First-principles data

When a Zn–H defect pair (Zn_Si–H_i) in diamond cubic Si (charge 0, spin 1/2, about C1 symmetry, nucleus: Si with 3 Si at 2.32 to 2.35 Å and 1 Zn at 2.39 Å, with the most spin) is calculated with HSE06 hybrid DFT (remark: probably depends on the cell's size; the isotropic part lacks core polarization), the smallest-magnitude principal value of the ²⁹Si hyperfine tensor is -24.0 MHz, the intermediate-magnitude principal value of the ²⁹Si hyperfine tensor is -24.9 MHz and the silicon-29 hyperfine interaction along the principal axis of strongest coupling is -101 MHz.
When the Si vacancy (V_Si) in 3C-SiC (3C polytype, charge +1, spin 1/2, about C2v symmetry, nucleus: Si with 4 C at 1.85 to 1.90 Å, 1.85 Å from the atom with the most spin, mean of 6 alike) is calculated with HSE06 hybrid DFT (remark: a lower, rearranged state exists; the state is in doubt; may be spin-contaminated; the isotropic part lacks core polarization), the smallest-magnitude principal value of the ²⁹Si hyperfine tensor is 27.6 MHz, the intermediate-magnitude principal value of the ²⁹Si hyperfine tensor is 28.4 MHz and the silicon-29 hyperfine interaction along the principal axis of strongest coupling is 30.6 MHz.
We ran HSE06 hybrid DFT on Ge on Si's site next to a vacancy of O in α-quartz SiO2 (P3221) (charge +1, spin 1/2, about C1 symmetry, nucleus: Si with 4 O at 1.61 to 1.62 Å, 3.2 Å from the atom with the most spin) (remark: this charge is never the stable one; the isotropic part lacks core polarization) and found that its smallest-magnitude principal value of the ²⁹Si hyperfine tensor is -22.6 MHz, its intermediate-magnitude principal value of the ²⁹Si hyperfine tensor is -22.6 MHz and its silicon-29 hyperfine interaction along the principal axis of strongest coupling is -29.3 MHz.